First-principles data

HSE12s run on TiNbSi4(100) surface (C2/m), d_slab = 20.4 Å finished: density of states N(E) averaged over approximately EF ± 0.2 eV = 0.410 states/eV per atom
DFT (r2SCAN) run on Zr3Ta4C7 (P1), V_C^{0} center (site 3 of 7), 42 atoms/cell finished: density of states N(E) averaged over approximately EF ± 0.4 eV = 0.241 states/eV per atom
hybrid DFT (HSE06) run on LiScTe2 (Pnnm) finished: theoretical bandgap energy = 1.16 eV
DFT (r2SCAN) run on Hf5Mn4Fe(101) surface (P4/mmm), d_slab = 12.2 Å (remark: doubtful) finished: net magnetic moment μ = 1.05 μB/atom
DFT (r2SCAN) run on Ca2Ir2InSn3 (Cm), (010) surface, 6.5 Å film finished: work function φ = 3.90 eV
hybrid DFT (HSE06) run on Ag2GeTe3(010) surface (Cc), d_slab = 13.3 Å finished: theoretical bandgap energy = 0.87 eV [observed: bulk Ag2GeTe3 (phase not stated): band gap = 0.25 eV (existence of the compound disputed)]
HSE12s run on Hf6BGe2 (P31m) finished: density of states N(E) averaged over approximately EF ± 0.4 eV = 0.442 states/eV per atom
DFT (PBEsol) run on Hf2MoRu (P4/mmm), Au substituting for Ru, 1 in 8 finished: density of states N(E) averaged over approximately EF ± 0.4 eV = 0.828 states/eV per atom
DFT (LDA) run on MgPt2Si2(010) surface (C2/m), d_slab = 13.7 Å (remark: doubtful: it includes the strain energy of another functional's geometry) finished: surface energy per unit area = 2.25 J m-2
DFT (r2SCAN) run on CrSbS3 (Pnma), (001) surface, 12.5 Å film finished: net magnetic moment μ = 0.60 μB/atom
optPBE-vdW run on LaRhSn3(100) surface (I4mm), d_slab = 9.5 Å finished: work function φ = 4.23 eV
r2SCAN+rVV10 run on SrSbAsO6(11-20) surface (P312), d_slab = 10.2 Å finished: surface energy per unit area = 1.25 J m-2